{"compound": "Mn_6/ML-MoTe2 (ML = monolayer)", "system": "lowest-energy structure found, unreacted with the surface", "method": "r²SCAN+rVV10", "remark": "this method missed its lab check; rests on an intact structure that is metastable against reacting with the surface; its magnetic state differs between methods", "Eb = (E_slab + n E_atom − E_cluster/slab)/n [eV]": 1.74, "splitting energy into 4-atom + 2-atom adsorbed clusters [eV]": 0.67, "splitting energy into 3-atom + 3-atom adsorbed clusters [eV]": 1.89}